Rh(CH₂CHCH₂)₃* + O* → Rh(CH₂CHCH₂)₂* + CH₂CH(CH₂)O* over Rh(211) at an O precoverage of 7.9 per nm², in-plane cell area 1.78 nm² by harmonic transition-state theory on RPBE//rev-vdW-DF2 (remark: the layer rearranges into a higher form than its reference, and a lower one may exist; the barrier may be far too high, as the path may not begin at the reactant's lowest pose; the surface itself rearranges; only an estimate, as no saddle converged; may be too fast, as any rise to the separated fragments isn't counted) → log10 of the forward rate constant in s⁻¹ at 200 °C, per site at unit coverages -9.9, log10 of the forward rate constant in s⁻¹ at 300 °C, per site at unit coverages -5.7, log10 of the forward rate constant in s⁻¹ at 400 °C, per site at unit coverages -2.7
glassy Y₂O₃, one H2 molecule by transition-state theory on r2SCAN on r2SCAN+rVV10 geometries (remark: not checked against measurements; a learned potential made the glass; for the intact gas, which may also react with the glass; uncertain by an order of magnitude or more; a real film may be far more permeable; in some cells counted from a lower form of the glass, or a lower path may be missing) → log10 P (P in mol m⁻¹ s⁻¹ Pa⁻¹, dilute gas, 25 °C, median of 5 cells) -43.5, log10 P (P in mol m⁻¹ s⁻¹ Pa⁻¹, dilute gas, 200 °C, median of 5 cells) -32.5, log10 P (P in mol m⁻¹ s⁻¹ Pa⁻¹, dilute gas, 400 °C, median of 5 cells) -27.0
gas-phase ionizing electron–BCl₂(NC₄H₈) collision yielding BCl₂ + NC₄H₈⁺ + 2e (fragment ion rearranged), ligand: pyrrolidino by CCSD(T)//ωB97X-D3(BJ) (remark: not checked against measurements) → thermochemical threshold at 0 K 10.66 eV
one Se atom on free-standing monolayer h-BN with a four-atom hole (one N and its three neighbours) whose 6 rim atoms are replaced by O by r2SCAN+rVV10 (remark: not checked against measurements) → further energy gain over its best ordinary site (at a site away from the opening, at coarser settings) 0.21 eV